DFT results

Calculations on Ge2Si13As (P1, No. 1) (far pair) with r2SCAN (remark: doubtful) yield an interaction energy of the pair (negative for attraction) of 0.003 eV.
With PBEsol, we obtain for Be8PO7 (Cm, No. 8) (far pair) (remark: doubtful: the cell, or its vacuum, may be too small for this result) an interaction energy of the pair (negative for attraction) of -1.636 eV.
With HSE12s, we obtain for Ti9Sc2Al25 (Cm, No. 8) (close pair) (remark: doubtful: it includes the strain energy of another functional's geometry) an interaction energy of the pair (negative for attraction) of 0.614 eV.
With MACE-MPA-0 (machine-learned potential), we obtain for Ca9Mg9Pd16Au2Si18 (Cm, No. 8) (close pair) an interaction energy of the pair (negative for attraction) of -0.017 eV.